First-principles data

AcAuZn intermetallic in P6₃/mmc by DFT-r2SCAN → imaginary part of the dielectric constant due to interband transitions at 3 eV 4.8, imaginary part of the dielectric constant due to interband transitions at 5 eV 6.9